When Ti on Ta's site in Cu6TaNbSe8 (space group F-43m) (in the growth that favours it most) is calculated with r²SCAN with HSE06 band edges (remark: further charges may be stable), the formation energy with Fermi level in mid gap is -0.32 eV.
We ran r²SCAN with HSE06 band edges on Sr at the Ag position in CaAgSb (space group Pnma, orthorhombic) (remark: further charges may be stable) and found that its transition level above valence band (+1/0) is 0.40 eV and its transition level below conduction band (+1/0) is 0.02 eV.
We ran r2SCAN on the (21-30) surface of hexagonal Al4SiC4 (terminated by Al3C2 over Al2Si2C4) and found that its filled surface states above valence top is 0.16 eV, its empty surface states below conduction bottom is 0.19 eV and its tensile surface stress averaged over directions is 1.0 N/m.
When Ca2V3O8 (space group C2/m, monoclinic) is calculated with r²SCAN+U, the formation energy is -2.84 eV per atom.